Simulation summary

With PET-OMat-S (machine-learned potential), we obtain for Al₂ScLa₃O₉ in P4/mmm a C44 of 19.84 GPa.